First-principles data

Compound	Symmetry	Case	Theory	Ionization potential (IP) [eV]
Ni6V2O9	P-31c	(2-1-14) slab	r2SCAN	3.63
InAl(BO3)2	R-3	(10-14) slab	r2SCAN	7.54
Bi2Al4O9	Pbam	(0 1 0) slab	PBEsol	5.61
LiVSiO4	Pnma	(0 1 0) slab	r2SCAN	4.36